DFT results

MgCdPtO$_4$ (space group No. 91) / HSE06 hybrid DFT / computed band gap 3.45 eV
copper(I) perrhenate (CuReO$_4$) (space group No. 62) / HSE06 hybrid DFT / computed band gap 1.83 eV